First-principles data

SG4 gives Nb1 Pt3 in P2$_1$/m, monoclinic (under 10 GPa pressure) a density of states within about 0.4 eV of the Fermi energy of 0.504 states/eV per atom.
r²SCAN predicts that Ag1 La2 Sc1 in I4/mmm, tetragonal has a formation energy of -0.09 eV/atom.
PET-OMat-S (machine-learned potential) predicts that Cu4 Zn5 in I4/mmm, tetragonal (remark: doubtful: it relaxed to a cell whose proportions differ from the given one's by over 8%) has a volume of 13.2 A^3/atom.
WC predicts that Al5 Mo1 in R32, rhombohedral has a density of states within about 0.2 eV of the Fermi energy of 0.271 states/eV per atom.